InPt3La2Si4 (space group P-4m2)
functional: r2SCAN meta-GGA
computed band gap with spin-orbit coupling: 0.00 eV

Sn2Ti3HfC2 (space group P3m1)
functional: HSE06 hybrid DFT
computed band gap: 0.00 eV

In2MnF6 (space group P-1)
functional: r2SCAN+U
gap slope with pressure: 49.3 meV/GPa
computed gap slope with log volume: -2.68 eV
computed least direct gap slope with log volume: -2.27 eV
log moment slope with log volume: 0.00
hydrostatic bulk modulus: 54.5 GPa

NiLa2Te (space group R-3m)
functional: r2SCAN+rVV10
states at Fermi level with spin-orbit coupling: 0.37 per eV per atom

Ti2Co4GaAl (space group P4/mmm)
functional: r2SCAN meta-GGA
computed band gap: 0.00 eV

Ca2Sr2SbAsO (space group I4mm)
functional: r2SCAN+rVV10
distance to the next valence band: 0.00 eV

Ba8Rh2F (space group C2/m)
functional: r2SCAN+rVV10
elastic constant (C44): 7.3 GPa
elastic constant (C55): 2.6 GPa
elastic constant (C66): 4.0 GPa
elastic constant (C15): -0.2 GPa
elastic constant (C25): 1.8 GPa
elastic constant (C35): -2.2 GPa

AlCoFe2 (space group Immm)
functional: r2SCAN meta-GGA
magnetisation: 1.58 T
spin polarisation at Fermi level: -40 %

BaNd2CuO5 (space group P4/mbm)
functional: r2SCAN+U
mean Bader charge (Ba): 1.55 e
mean Bader charge (Nd): 2.13 e
mean Bader charge (Cu): 1.02 e
mean Bader charge (O): -1.37 e

C6H8O4 (space group P1)
functional: r2SCAN meta-GGA
r2SCAN gap without the coupling: 3.48 eV

Al2Ba3Se6 (space group C2/c)
functional: r2SCAN+rVV10
elastic constant (C11): 83.7 GPa
elastic constant (C12): 16.7 GPa
elastic constant (C13): 15.7 GPa
elastic constant (C22): 64.9 GPa
elastic constant (C23): 25.8 GPa
elastic constant (C33): 47.1 GPa

Al3CuY (space group I4mm)
functional: r2SCAN meta-GGA
mean Bader basin volume (Y): 16.5 Å³
mean Bader basin volume (Cu): 26.8 Å³
mean Bader basin volume (Al): 15.7 Å³